First-principles data

| Crystal | Case | Functional | Remark | Magnesium 2p3/2 core-electron binding energy shift (ΔCEBE) from the same level in the substrate [eV] | Initial-state component of the Mg 2p3/2 binding energy shift with respect to the substrate line [eV] | ΔBE_final(Mg 2p3/2) vs. substrate peak [eV] |
|---|---|---|---|---|---|---|
| bare MgO(100) | surface Mg atom (bonded to 3 O, and to F of the adsorbate; 0.6 Å above the adsorbate-free surface's top heavy atom) beside reacted F2 (split into 2 × F (on Mg)), coverage 0.71 per nm² | r²SCAN ΔSCF on r²SCAN+rVV10 geometries | its lab check passed, but had no case like this; other products may be lower | 1.23 | 0.74 | 0.49 |